Compound; Space group; Theory; Result
In4SbTe3; I4/mmm; r2SCAN+rVV10; "elongation of the Wulff polyhedron 1.02; degree of flatness of the equilibrium particle shape 1; weighted surface energy of the Wulff shape 0.421 J m-2; formation energy ΔE_f for a 5 nm crystallite -0.229 eV/atom"
PdAl (210) surface; P213; r2SCAN; surface energy σ 1.83 J m-2